First-principles data

| Formula | Symmetry | Case | Functional | Remark | Result |
|---|---|---|---|---|---|
| ScAl7N8 (scandium aluminum nitride) | Cm, No. 8 | In substitutional on Sc (In_Sc), ordered alloy | DFT-r2SCAN | - | shortest In–N bond length, q = 0 2.08 Å; distance of the In atom from the lattice site, charge 0 0.05 Å |
| YAl3N4 (yttrium aluminum nitride) | Cm, No. 8 | In substitutional on Y (In_Y), ordered alloy | DFT-r2SCAN | this charge state isn't settled | shortest In–N bond length, q = +1 2.08 Å; distance of the In atom from the lattice site, charge +1 0.15 Å |
| Al7BN8 | Cm, No. 8 | In substitutional on Al (In_Al), atomically ordered alloy, substitution at the 4b Wyckoff site, 4 neighbouring N atoms, average site–N distance 1.90 Å | DD-RSH-CAM | - | shortest In–N bond length, q = +4 2.03 Å; distance of the In atom from the lattice site, charge +4 0.08 Å; shortest In–N bond length, q = +3 2.00 Å; distance of the In atom from the lattice site, charge +3 0.47 Å; shortest In–N bond length, q = +2 2.00 Å; distance of the In atom from the lattice site, charge +2 0.27 Å |